First-principles data

Compound, Space group, Case, Theory, Computed lowest direct bandgap [eV]
BeLi2SiTe4, I-4, under an applied pressure of 6 GPa, HISS, 2.440
Ba2Li2S5Zr, C2/m, "(001) in-plane biaxial strain of +1%, no out-of-plane cell relaxation", DSH, 2.856
FGaK2O2, P-3m1, -, PBE0, 5.811
Cd2SnO4, Pbam, +1.5% uniaxial strain along [001], r2SCAN meta-GGA, 1.156
CdHg2MgS4, Cm, -, DFT (PBEsol), 0.612
NaIn2GaBr4, P2/m, on the lattice of NaIn2GaI4, HSE06 hybrid DFT, 2.684
BiO5Ta, P4/n, -, r2SCAN meta-GGA, 1.191
Cl6CsNa2Rh, R-3, using the CsAg2RhCl6 cell parameters, DFT-LDA, 1.826